Calculated properties

r2SCAN gives Li$_{14}$P$_{2}$N$_{6}$O$_{3}$ (P$\bar{3}$) ((0001) in-plane biaxial strain of +2.4%, no out-of-plane cell relaxation) an energy relative to the unstrained cell of 5.709 meV/atom and a mean in-plane stress, positive in tension of 5.181 GPa. CHGNet 0.3.0 (machine-learned potential) gives CsScMnI$_{6}$ (P312) (biaxial ε$_{∥}$ = -1.5%, (0001) plane) a volume of 48 Å³ per atom.